Simulation summary

tetragonal Zr<sub>4</sub>LiZn<sub>3</sub> (P4/mmm, #123); HSEsol; density of states within about 0.2 eV of the Fermi energy: 0.543 states/eV per atom